{"formula": "Pd6InO8", "sg": "Fm-3m", "xc": "r²SCAN", "permittivity at 633 nm (ε1)": 12, "permittivity at 633 nm (ε2)": 2.3}
{"formula": "VMoSe2S2", "sg": "P-6m2", "xc": "HSE06", "computed band gap [eV]": 0.0}
{"formula": "Sc5Hf5Sn6", "sg": "Amm2", "xc": "r²SCAN", "resistivity times mean free path along worst axis [×10⁻¹⁶ Ω m²]": 53.1}
{"formula": "Zr4N", "sg": "Pm-3m", "xc": "r²SCAN", "bulk modulus [GPa]": 137}
{"formula": "Sr2DyRuO6", "sg": "P21/c", "xc": "r²SCAN", "bulk modulus [GPa]": 152}
{"formula": "RbEuZnS3", "sg": "Cmcm", "xc": "r²SCAN+rVV10", "site moments (Eu) [μB]": 6.31}
{"formula": "Cs2AgCo3F12", "sg": "C2/m", "xc": "r²SCAN+U", "volume [Å³/atom]": 16}
{"formula": "Ca3Al2Ge3O12", "sg": "Ia-3d", "xc": "r²SCAN", "bulk modulus [GPa]": 155}
{"formula": "C7H4N2O2Se", "sg": "P21", "xc": "r²SCAN+rVV10 shifted to the HSE06 gap", "refractive index at 589 nm (nearly perpendicular to the bc plane)": 1.74, "refractive index at 589 nm (along b)": 2.20, "refractive index at 589 nm (at 6° from c)": 2.25}
{"formula": "Cu2HfSeS2", "sg": "C2/m", "xc": "r²SCAN shifted to the HSE06 gap", "refractive index at long wavelengths": 2.89, "electronic permittivity": 8.36, "refractive index at 589 nm": 3.39, "birefringence at long wavelengths": 0.084, "birefringence at 589 nm": 0.284, "onset of direct absorption at 1 per μm [eV]": 1.93}
{"formula": "MgMnV4O12", "sg": "C2", "xc": "r²SCAN+U", "volume [Å³/atom]": 14}
{"formula": "Li2FeIn(P2O7)2", "sg": "P1", "xc": "r²SCAN+U shifted to the HSE06 gap", "refractive index at 589 nm (at 34° from b)": 1.64, "refractive index at 589 nm (at 46° from c)": 1.67, "refractive index at 589 nm (at 45° from c)": 1.68}
{"formula": "Sn2VF6", "sg": "C2/c", "case": "119Sn Mössbauer spectrum", "xc": "r²SCAN", "isomer shift against CaSnO3 or SnO2 (Sn) [mm/s]": 3.65, "quadrupole splitting (Sn) [mm/s]": 1.83, "field gradient Vzz (Sn) [×10²¹ V/m²]": -21.8, "field gradient's asymmetry (Sn)": 0.28}
{"formula": "Ba2Pd6AlB", "sg": "R-3m", "xc": "r²SCAN", "states at the Fermi level [per eV per atom]": 0.42}
{"formula": "triclinic WO3", "sg": "P-1", "xc": "HSE06", "computed band gap [eV]": 3.0, "experiment": "band gap 2.6 eV (δ (triclinic), before transition to ε phase near -40 C)"}
{"formula": "BaAg2Te2", "sg": "P-3m1", "xc": "r²SCAN+rVV10", "nearest neighbours (Ag–Te) [Å]": 2.86, "nearest neighbours (Ba–Te) [Å]": 3.44}
{"formula": "BiAuO2", "sg": "P21/m", "xc": "r²SCAN", "electrons per atom (filled shells, O 2p)": 5.0, "band centre from the valence band top (filled shells, O 2p) [eV]": -3.66}
{"formula": "RbBi(SCN)4", "sg": "P21212", "xc": "r²SCAN shifted to the HSE06 gap + SOC", "refractive index at 589 nm (along a)": 2.02, "refractive index at 589 nm (along b)": 2.49, "refractive index at 589 nm (along c)": 2.33}
{"formula": "ZrVS4", "sg": "C2/m", "xc": "r²SCAN+rVV10", "states at the Fermi level [per eV per atom]": 0.29}
{"formula": "C5H16ClN2O4PPd", "sg": "P-1", "xc": "r²SCAN + SOC", "valence spin splitting [meV]": 0.00, "valence spin splitting coefficient α [eV Å]": 0.00, "conduction spin splitting [meV]": 0.00, "conduction spin splitting coefficient α [eV Å]": 0.00}
{"formula": "DyGa3", "sg": "Pm-3m", "xc": "r²SCAN", "interband ε2 (3 eV)": 14, "interband ε2 (5 eV)": 5.8}
{"formula": "Ag13Ga2", "sg": "P-1", "xc": "r²SCAN", "formation energy [eV/atom]": 0.0}
{"formula": "PtCu5Au2", "sg": "I4/mmm", "xc": "r²SCAN", "plasma frequency [eV]": 6.76, "rms Fermi velocity [×10⁵ m/s]": 9.42, "resistivity times mean free path [×10⁻¹⁶ Ω m²]": 10.4, "lowest plasma frequency [eV]": 6.53, "highest plasma frequency [eV]": 7.20, "resistivity times mean free path along best axis [×10⁻¹⁶ Ω m²]": 9.11}
{"formula": "La5Te4S", "sg": "I4/mmm", "xc": "r²SCAN+rVV10", "bulk modulus [GPa]": 63}
{"formula": "Y3PdCu3", "sg": "Imm2", "xc": "r²SCAN", "resistivity times mean free path along worst axis [×10⁻¹⁶ Ω m²]": 18.4}
{"formula": "SrIr2GaSn", "sg": "P4/nmm", "xc": "r²SCAN", "electrons per atom (filled shells, Ir 5d)": 8.3, "band centre from the Fermi level (filled shells, Ir 5d) [eV]": -2.51, "electrons per atom (filled shells, Ga 4s)": 1.3, "band centre from the Fermi level (filled shells, Ga 4s) [eV]": -6.78, "electrons per atom (filled shells, Ga 4p)": 2.1, "band centre from the Fermi level (filled shells, Ga 4p) [eV]": -3.56}
{"formula": "Ti2CrCoIr2Ga2", "sg": "P-4m2", "xc": "r²SCAN", "states at the Fermi level [per eV per atom]": 0.15}
{"formula": "BaMgHF3", "sg": "Cmcm", "xc": "r²SCAN", "electron mass (along c) [m_e]": 0.45, "electron mass (along b) [m_e]": 2.6, "electron mass (along a) [m_e]": 4.6}
{"formula": "Sc2CrHfS6", "sg": "R3", "xc": "r²SCAN", "distance to the next valence band of its spin [eV]": 1.10}
{"formula": "Ag2TiV2Te6", "sg": "C2/m", "xc": "r²SCAN+rVV10", "states at the Fermi level per eV per atom of its element (Ag 4d)": 0.013, "states at the Fermi level per eV per atom of its element (Ti 3d)": 0.18, "states at the Fermi level per eV per atom of its element (V 3d)": 0.60, "states at the Fermi level per eV per atom of its element (Te 5s)": 0.004, "states at the Fermi level per eV per atom of its element (Te 5p)": 0.17}
{"formula": "La2Ir5P2", "sg": "P4/mmm", "xc": "r²SCAN", "formation energy [eV/atom]": -0.8}
{"formula": "Ag8Ge", "sg": "I4/mmm", "xc": "r²SCAN", "states at the Fermi level [per eV per atom]": 0.25}